Compound	Space group	System	Functional	Remark	Result
Hg2Cd5STe6	Cm, #8	-	PBEsol	-	volume per atom 32.5 A^3/atom
WCs2OBr5	I4mm, #107	-	PBEsol	doubtful: a missing or small moment may come from starting with too little spin, or none	volume per atom 32.5 A^3/atom
ZnCN2	R-3m, #166	-	HSE06	-	theoretical minimum direct energy gap 4.792 eV
Nb2CoZn	P4/mmm	-	r2SCAN	-	density of states within about 0.2 eV of the Fermi energy 0.766 states/eV per atom; mean Fermi velocity ⟨vF⟩ 3.237 10⁵ m/s
Sc2CF2	R-3m	+2.25% shear strain between [11-20] and [0001]	B1WC	-	theoretical band-gap energy 1.93 eV
Ga8Ni3CoCa4	Cm, #8	in the Ba4CoNi3Ga8 lattice	LDA	-	theoretical band-gap energy 0.00 eV
TaNbVWTe8	Cm	+1.5% biaxial strain in the (100) plane	PBEsol+DMFT	-	largest long-lived d-shell local moment in the paramagnetic state 1.130 Bohr magnetons; maximum equal-time d-shell moment 2.156 Bohr magnetons; quasiparticle mass enhancement 1.585
Zn10Au3RhMg2	Cm, #8	-	PBEsol	-	volume per atom 15.4 A^3/atom
Mo4Ag	I4/m	-	LDA	-	density of states within about 0.2 eV of the Fermi energy 0.901 states/eV per atom
α-Sn	Fd-3m, #227	-	HSE06	-	density of states within about 0.2 eV of the Fermi energy 0.010 states/eV per atom
FeCs2BrF6	I4/mmm, #139	↑↓↑↓ spin stacking of (110) planes	N12-SX	-	magnetic moment 0.00 μB per atom
NbZrW2C4	Imma	Imma order with 46% unlike pairs	r²SCAN+rVV10+SOC	doubtful: it includes the strain energy of another functional's geometry	energy relative to the P2/m ordering -0.466 meV atom⁻¹